Computed values

Calculations on the surface reaction RuCl(CO)2_ads → Ru(CO)2_ads + Cl_ads on RuAl(110), Al/Ru termination with rev-vdW-DF2 yield a Ru-Cl bond length in the transition state (breaking bond) of 3.33 Å, a ν_imag of the transition state (magnitude, slab frozen) of 52 cm-1, a net adsorbate charge at the transition state from Bader analysis of -2.25 e and a ΔE_ZPE‡ for the forward reaction of 0.00 eV. With rev-vdW-DF2, we obtain for RuCl4(a) → RuCl3(a) + Cl(a) on the Ru(0001) surface with a preadsorbed hydrogen density of 11.8 atoms/nm² (supercell area of 1.02 nm²) a Ru-Cl bond length in the transition state (breaking bond) of 3.06 Å, a ν_imag of the transition state (magnitude, slab frozen) of 80 cm-1, a net adsorbate charge at the transition state from Bader analysis of -0.97 e and a ΔE_ZPE‡ for the forward reaction of -0.02 eV.